Calculated properties

Crystal	Symmetry	Theory	Average volume per atom [A^3/atom]
aluminum orthovanadate (AlVO4)	C2/m, #12	GGA-PBEsol	10.6
Ga2Cu2ZrLa	P-6m2, #187	r2SCAN+D3(BJ)+SOC	19.0